amorphous indium gallium oxide with an atomic In:Ga ratio of 1:5, In atom (neighbours O at 2.03, 2.07, 2.08, 2.14 and 2.32 Å; nearest metal Ga at 2.99 Å; 2.76 Å from the defect) at interstitial H (charge +1; as a hydroxyl; nearest metals Ga at 2.5 Å, Ga at 2.6 Å, In at 2.8 Å, Ga at 2.8 Å and In at 2.9 Å)
functional: LAK on r²SCAN geometries
remark: such values missed their lab check, which had only other elements; a learned potential made the glass; the sign means little, as η is near 1
¹¹⁵In NQCC (C_Q): 264 MHz
η (EFG): 0.89

amorphous In-Ga-Zn-O (In:Ga:Zn = 10:1:1), In atom (bonded to 5 O at 2.10 to 2.32 Å), defect-free, melt-quenched sample 5
functional: DFT-r2SCAN
remark: such values missed their lab check, which had only other elements; a learned potential made the glass
¹¹⁵In NQCC (C_Q): 71 MHz
η (EFG): 0.31

amorphous In-Ga-Zn-O (In:Ga:Zn = 3:1:2), In atom (bonded to 5 O; to 6 O without the defect; 2.59 Å from the defect) at an O vacancy (charge +2; the missing O was bonded to 4 In; nearest metals In at 2.3 Å, In at 2.4 Å, In at 2.5 Å, In at 2.6 Å and Ga at 3.5 Å)
functional: HSE06 on r²SCAN geometries
remark: such values missed their lab check, which had only other elements; a learned potential made the glass
¹¹⁵In NQCC (C_Q): 225 MHz

amorphous In-Ga-Zn-O (In:Ga:Zn = 5:1:3), In atom (bonded to 6 O at 2.09 to 2.26 Å), defect-free, melt-quenched sample 5
functional: DFT-r2SCAN
remark: such values missed their lab check, which had only other elements; a learned potential made the glass
¹¹⁵In NQCC (C_Q): -134 MHz
η (EFG): 0.47